| Crystal | Symmetry | Case | Method | Remark | Result |
|---|---|---|---|---|---|
| Co | P63/mmc, no. 194 | [1-210]-oriented step edge, as found on vicinal surfaces inclined toward (10-10), on the (10-11) face, vicinal surface: (40-43), unreconstructed, step height: one layer, terrace width: 17.0 Å, terrace termination: short d12, edge termination: 2nd lowest PBEsol energy, min. CN: 6 (Co) | DFT-PBEsol | the same calculation in r2SCAN+rVV10 missed its lab check; depends on the convention for the terraces' area, here their perpendicular projection | formation energy per step-edge period 497 meV; formation energy per unit length of step edge 202.3 meV/Å |
| amorphous In-Zn oxide (In:Zn = 5:1) | - | O atom (neighbours In at 2.10 Å (which has 5 O), In at 2.12 Å (5 O), In at 2.18 Å (6 O), In at 2.54 Å (6 O)), defect-free, quenched sample 4, 1 eV broadening, energy scale calibrated to ZnO's measured peak | LAK with a full core hole on r2SCAN geometries | not checked against measurements; a learned potential made the glass | X-ray absorption cross-section σ at O K-edge peak 1 of 3 1.10 Mb; maximum cross-section σ_max of O K-edge absorption peak 2 of 3 0.65 Mb; σ_abs at the 3rd of 3 O K-edge peaks 0.66 Mb |
| Er-doped polar orthorhombic ZrO2 (Pca2₁) with Er on 6.25% of cation sites and charge-compensating vacancies on 1.56% of O sites | - | Zr30Er2O63 SQS (one configuration), (111) film strained biaxially by +2%, collective polarization reversal, o-t-o path | r2SCAN+rVV10 | not checked against measurements | ΔEsw (switching barrier) 20.8 meV per formula unit; energy difference between the reversed and initial states at fixed dopant positions 9.9 meV per formula unit; Ps along c (ΔP/2) 42.3 μC/cm²; spontaneous polarization Ps perpendicular to the film plane 24.0 μC/cm² |
| α-Al2O3 | R-3c | Si on Al's site next to Si on Al's site, charge -2, C3 symmetry, atom: the defect's Si, with 3 O and 1 Si as neighbours | DFT (r2SCAN) | - | largest wavenumber from the one-atom partial Hessian (rest of the lattice frozen) 680 1/cm; single-atom vibrational frequency along the axis of intermediate stiffness with all other atoms frozen 680 1/cm; lowest principal Einstein frequency of the atom with the rest of the lattice held fixed 578 1/cm |
| transition state of the gas-phase protolysis TaH3Cp2 + CH3OH → TaH2(CH3O)Cp2 + H2 | - | on the singlet potential energy surface | ωB97X-D3(BJ) | - | absolute value of the imaginary frequency 745 1/cm; r_Ta–H (extra reactant–reactant bond) 2.12 angstrom; Ta-H Mayer bond order (extra bond between the reactants) 0.20; Hirshfeld charge of the first reactant fragment 0.21 e |
| reaction Ir(cod)(Cp)* → Ir(cyclo[CCHCHCHCH])(cod)* + H* on Ir(211) precovered with 1.6 (Cp) per nm² | - | 1.82 nm² cell, cod: 1,5-cyclooctadiene | r2SCAN+rVV10//rev-vdW-DF2 | the same calculation in rev-vdW-DF2 missed its lab check on clean surfaces' barriers; the barrier may be far too high, as the path may not begin at the reactant's lowest pose; any barrier to entering the layer is left out | transition-state energy referenced to the vapour-phase reactant -2.84 eV |
| Ru(MeCp)2 adsorbed on Ru(0001) precovered with 7.5 NH per nm² | - | 1.59 nm² cell | rev-vdW-DF2 | this method missed its lab check on clean surfaces; the layer has a lower arrangement that the search missed; it binds differently on the clean surface | E_ads − E_ads(clean surface), positive if weaker 0.37 eV |
| P (001) | Cmce, no. 64 | black-phosphorus-type structure, axes a < c < b, 17.9 Å slab, with a stepped cut in a cell of 3.30 × 10.68 Å, for the outermost P atom | r2SCAN+rVV10 | - | partial charge from Bader analysis -0.01 e; closest P–P separation 2.223 angstrom |
| reaction Co(Cp)* + H* → Co* + CpH* on Co/Si-terminated CoSi2(110) | - | - | RPBE//rev-vdW-DF2 | this method puts whole depositions too far uphill | reaction energy E_rxn, non-interacting separate adsorbates -0.81 eV |
| alpha-As2Se3 | - | O interstitial defect | hybrid DFT (HSE06) | a lower state may be missing; the guest may have taken a host atom's site; this method missed its lab check | maximum stable charge state 2 e |
| amorphous InGaZnO4 of low density (4.75 g/cm³) | - | O atom (neighbours In at 2.06 Å (which has 4 O), In at 2.16 Å (5 O), Zn at 2.16 Å (4 O), In at 2.34 Å (6 O); 2.42 Å from the defect) at an O vacancy (charge +2; the missing O was bonded to 2 In and 2 Zn; nearest metals Zn at 1.9 Å, Zn at 2.3 Å, In at 2.3 Å, In at 3.0 Å and Zn at 3.3 Å) | r2SCAN with half a core hole | such values missed their lab check; a learned potential made the glass; the structure isn't a minimum in HSE06; includes a lasting rearrangement of the glass | O K-edge onset energy relative to that of the same atom in the defect-free cell -0.43 eV; O K-edge XANES centroid shift (same atom, with defect minus without) -0.45 eV |
| GaN(0001) with Ga on-top site coverages θ(OH) = 0.75 and θ(H2O) = 0.25 | - | band of the torsion of OH bonded to Ga (mixed with the Ga-O stretch of OH bonded to Ga; the highest in wavenumber of 4 such; one mode per cell), 1.0 nm² surface cell | DFT-PBEsol | the slab has an unscreened polarization field; another conformer than in r2SCAN+rVV10 | vibrational frequency in the harmonic approximation 679 1/cm |
| rock salt MgO | - | Mg-site vacancy next to B on the Mg site, charge 0, spin 1/2, about Cs symmetry, nucleus: O with 6 Mg at 2.08 to 2.14 Å, 2.93 Å from the atom with the most spin, mean of 2 alike | r2SCAN on HSE06 geometries | HSE06, which gave the structure, may spread the hole too far | eQV_zz/h at the ¹⁷O nucleus -0.64 MHz; spin density integrated over the atom's Voronoi cell 0.032 electrons |
| amorphous indium-zinc oxide (2:1 In:Zn) | - | O atom (bonded to 2 In and 2 Zn; 2.94 Å from the defect) at an O vacancy holding two H (charge 0; as two H on metals; the missing O was bonded to 3 In and 1 Zn; nearest metals In at 2.0 Å, In at 2.1 Å, In at 2.4 Å, Zn at 2.7 Å and In at 3.3 Å) | DFT (r2SCAN) | not checked against measurements; a learned potential made the glass; with the core hole its sign may differ | initial-state O 1s core-level shift (CLS) from the mean O binding energy in the defect-free film -0.12 eV; initial-state contribution to the O 1s binding energy shift, referenced to the same atom with no defect present -0.04 eV |
| O interstitial defect in the vicinity of the monoclinic ZrO2(001)/a-SiO2 interface | - | 2.4 Å into the monoclinic ZrO2 from interface 1, bonded to 1 O at charge +2, bonded to 1 Si + 1 Zr at charge -2, Fermi level at the VBM of monoclinic ZrO2, against O2 molecules | HISS | one site in one model; the defect moves or rebonds away from this site; not checked against measurements | E_f (q = +1) -0.78 eV; E_f (q = 0) 0.89 eV; E_f (q = -1) 3.94 eV; E_f (q = -2) 6.42 eV |
| Si0.5Ge0.5(100)-2×1 capped with one Cl per dimer atom | - | etch step H(g) → H (on its neighbour Si), with the surface's Si-Si parted (the first reaction of H• near the Si-Si back bond of (*GeCl)(*Si)2SiCl), near the site: one Si atom starts bonded to Si at 2.36, Si at 2.36, Si at 2.39, Ge at 2.41 Å, 1.22 nm² cell | rev-vdW-DF2//r2SCAN+rVV10 | not checked against measurements; one random arrangement of the alloy | binding energy of the reactant on the surface before reaction (negative if bound) -0.07 eV; reaction energy ΔEr from the isolated reactants to the product -1.12 eV |